Computed values

At the r2SCAN level, hexagonal Ga3Mg3PdPt2 (P-62m) shows a volume-normalized absorption cross section of a small nanosphere in water (400–700 nm) of 23 μm²/μm³ and a volume-normalized absorption cross section of a small nanosphere in water (700–1350 nm) of 3.0 μm²/μm³.
According to r2SCAN, monoclinic S2SbTi (C2/c) has a volume-normalized absorption cross section of a small nanosphere in water (400–700 nm) of 25 μm²/μm³ and a volume-normalized absorption cross section of a small nanosphere in water (700–1350 nm) of 7.4 μm²/μm³.
At the r2SCAN level, monoclinic Ag6CuPd2 (C2/m) shows a volume-normalized absorption cross section of a small nanosphere in water (400–700 nm) of 27 μm²/μm³ and a volume-normalized absorption cross section of a small nanosphere in water (700–1350 nm) of 4.3 μm²/μm³.
At the r2SCAN level, full-Heusler FeRh2Sn (Fm-3m) shows a volume-normalized absorption cross section of a small nanosphere in water (400–700 nm) of 11 μm²/μm³ and a volume-normalized absorption cross section of a small nanosphere in water (700–1350 nm) of 3.7 μm²/μm³.
At the r2SCAN level, hexagonal MnSe2Ti6 (P-62m) shows a volume-normalized absorption cross section of a small nanosphere in water (400–700 nm) of 13 μm²/μm³ and a volume-normalized absorption cross section of a small nanosphere in water (700–1350 nm) of 3.9 μm²/μm³.
According to r2SCAN, tetragonal BaInPd2Sn (P4/nmm) has a volume-normalized absorption cross section of a small nanosphere in water (400–700 nm) of 34 μm²/μm³ and a volume-normalized absorption cross section of a small nanosphere in water (700–1350 nm) of 5.6 μm²/μm³.
According to r2SCAN, tetragonal Ca5Ge2Pt (I4/mcm) has a volume-normalized absorption cross section of a small nanosphere in water (400–700 nm) of 19 μm²/μm³ and a volume-normalized absorption cross section of a small nanosphere in water (700–1350 nm) of 8.1 μm²/μm³.
At the r2SCAN level, orthorhombic Ag3Ba2Zn2 (Cmcm) shows a volume-normalized absorption cross section of a small nanosphere in water (400–700 nm) of 33 μm²/μm³ and a volume-normalized absorption cross section of a small nanosphere in water (700–1350 nm) of 5.2 μm²/μm³.
According to r2SCAN, hexagonal GaMg14Zn (P-6m2) has a volume-normalized absorption cross section of a small nanosphere in water (400–700 nm) of 4.5 μm²/μm³ and a volume-normalized absorption cross section of a small nanosphere in water (700–1350 nm) of 1.3 μm²/μm³.
According to r2SCAN, ZrNiSn (P63mc) has a volume-normalized absorption cross section of a small nanosphere in water (400–700 nm) of 10 μm²/μm³ and a volume-normalized absorption cross section of a small nanosphere in water (700–1350 nm) of 3.0 μm²/μm³.
According to r2SCAN, Pd2GeAs (Pmc21) has a volume-normalized absorption cross section of a small nanosphere in water (400–700 nm) of 16 μm²/μm³ and a volume-normalized absorption cross section of a small nanosphere in water (700–1350 nm) of 4.9 μm²/μm³.
At the r2SCAN level, hexagonal Ag3Au2La3 (P-62m) shows a volume-normalized absorption cross section of a small nanosphere in water (400–700 nm) of 27 μm²/μm³ and a volume-normalized absorption cross section of a small nanosphere in water (700–1350 nm) of 7.0 μm²/μm³.
According to r2SCAN, tetragonal NiZn4 (I4/m) has a volume-normalized absorption cross section of a small nanosphere in water (400–700 nm) of 12 μm²/μm³ and a volume-normalized absorption cross section of a small nanosphere in water (700–1350 nm) of 4.0 μm²/μm³.
At the r2SCAN level, trigonal ordered Hf0.75Ti0.25Sb0.5As0.5 (P3m1) shows a volume-normalized absorption cross section of a small nanosphere in water (400–700 nm) of 13 μm²/μm³ and a volume-normalized absorption cross section of a small nanosphere in water (700–1350 nm) of 6.0 μm²/μm³.
At the r2SCAN level, rhombohedral Au2IrMg4 (R-3m) shows a volume-normalized absorption cross section of a small nanosphere in water (400–700 nm) of 17 μm²/μm³ and a volume-normalized absorption cross section of a small nanosphere in water (700–1350 nm) of 6.4 μm²/μm³.
At the r2SCAN level, hexagonal CaIn2Pt3 (P6/mmm) shows a volume-normalized absorption cross section of a small nanosphere in water (400–700 nm) of 26 μm²/μm³ and a volume-normalized absorption cross section of a small nanosphere in water (700–1350 nm) of 4.0 μm²/μm³.
At the r2SCAN level, orthorhombic Au3GeIn2 (Cmc21) shows a volume-normalized absorption cross section of a small nanosphere in water (400–700 nm) of 8.9 μm²/μm³ and a volume-normalized absorption cross section of a small nanosphere in water (700–1350 nm) of 1.9 μm²/μm³.
According to r2SCAN, cubic GeMnRu2 (Fm-3m) has a volume-normalized absorption cross section of a small nanosphere in water (400–700 nm) of 9.2 μm²/μm³ and a volume-normalized absorption cross section of a small nanosphere in water (700–1350 nm) of 4.2 μm²/μm³.
At the r²SCAN+rVV10 level, Ba2PtSbN (P4/mmm) shows a volume-normalized absorption cross section of a small nanosphere in water (400–700 nm) of 20 μm²/μm³ and a volume-normalized absorption cross section of a small nanosphere in water (700–1350 nm) of 3.4 μm²/μm³.
According to r2SCAN, orthorhombic Au2Mg3Pd3 (Pmmm) has a volume-normalized absorption cross section of a small nanosphere in water (400–700 nm) of 22 μm²/μm³ and a volume-normalized absorption cross section of a small nanosphere in water (700–1350 nm) of 3.9 μm²/μm³.
According to r2SCAN, Sr2Zn4In3Al (P-4m2) has a volume-normalized absorption cross section of a small nanosphere in water (400–700 nm) of 15 μm²/μm³ and a volume-normalized absorption cross section of a small nanosphere in water (700–1350 nm) of 7.0 μm²/μm³.
At the r2SCAN level, tetragonal Ni4Si2Zr (P42/mnm) shows a volume-normalized absorption cross section of a small nanosphere in water (400–700 nm) of 20 μm²/μm³ and a volume-normalized absorption cross section of a small nanosphere in water (700–1350 nm) of 4.6 μm²/μm³.
At the r2SCAN level, ScPd3In2 (P4/mmm) shows a volume-normalized absorption cross section of a small nanosphere in water (400–700 nm) of 23 μm²/μm³ and a volume-normalized absorption cross section of a small nanosphere in water (700–1350 nm) of 6.9 μm²/μm³.
At the r2SCAN level, LaYPt4In2 (P-6m2) shows a volume-normalized absorption cross section of a small nanosphere in water (400–700 nm) of 23 μm²/μm³ and a volume-normalized absorption cross section of a small nanosphere in water (700–1350 nm) of 5.7 μm²/μm³.
At the r2SCAN level, tetragonal Ga9ZnZr2 (P4/mmm) shows a volume-normalized absorption cross section of a small nanosphere in water (400–700 nm) of 8.5 μm²/μm³ and a volume-normalized absorption cross section of a small nanosphere in water (700–1350 nm) of 2.6 μm²/μm³.
At the r2SCAN level, tetragonal Ag4In3SnSr2 (P-4m2) shows a volume-normalized absorption cross section of a small nanosphere in water (400–700 nm) of 30 μm²/μm³ and a volume-normalized absorption cross section of a small nanosphere in water (700–1350 nm) of 4.1 μm²/μm³.
At the r2SCAN level, tetragonal Al2CoCrRh2Ti2 (P-4m2) shows a volume-normalized absorption cross section of a small nanosphere in water (400–700 nm) of 8.9 μm²/μm³ and a volume-normalized absorption cross section of a small nanosphere in water (700–1350 nm) of 3.3 μm²/μm³.
According to r2SCAN, tetragonal Cu2MgPd (P4/mmm) has a volume-normalized absorption cross section of a small nanosphere in water (400–700 nm) of 23 μm²/μm³ and a volume-normalized absorption cross section of a small nanosphere in water (700–1350 nm) of 3.7 μm²/μm³.
According to r2SCAN, MgNiSi (Pnma) has a volume-normalized absorption cross section of a small nanosphere in water (400–700 nm) of 21 μm²/μm³ and a volume-normalized absorption cross section of a small nanosphere in water (700–1350 nm) of 4.6 μm²/μm³.
According to r2SCAN, orthorhombic AlMgZr3 (Cmcm) has a volume-normalized absorption cross section of a small nanosphere in water (400–700 nm) of 14 μm²/μm³ and a volume-normalized absorption cross section of a small nanosphere in water (700–1350 nm) of 4.2 μm²/μm³.
At the r2SCAN level, orthorhombic CaGePd (Pnma) shows a volume-normalized absorption cross section of a small nanosphere in water (400–700 nm) of 26 μm²/μm³ and a volume-normalized absorption cross section of a small nanosphere in water (700–1350 nm) of 6.2 μm²/μm³.
At the r2SCAN level, orthorhombic CaCu4Ga (Cmmm) shows a volume-normalized absorption cross section of a small nanosphere in water (400–700 nm) of 32 μm²/μm³ and a volume-normalized absorption cross section of a small nanosphere in water (700–1350 nm) of 2.4 μm²/μm³.